Computed values

Formula & System & Functional & Remark & Result \\
\hline
Ga vacancy with added 3 H near the interface of amorphous Al$_{2}$O$_{3}$ on amorphous InGa$_{3}$Zn$_{2}$O$_{8}$ & within non-crystalline InGa$_{3}$Zn$_{2}$O$_{8}$, 2.2 Å from interface no. 1 & HSE06 & one site in one model; this method missed its lab check & isotropic 17O hyperfine parameter at the most spin-polarized atom in charge state +3 -52.5 MHz \\
extra O atom at an interstitial site near the amorphous Al$_{2}$O$_{3}$/amorphous InGaZnO$_{4}$ interface & depth of 1.5 Å in amorphous InGaZnO$_{4}$ from interface 1, 1 O neighbor(s) in charge state +2, 1 Al and 1 Ga neighbor(s) in charge state -2 & HSE06 & one site in one model; its depth differs with its charge; this method missed its lab check & isotropic 17O hyperfine parameter at the most spin-polarized atom in charge state -1 -123.5 MHz \\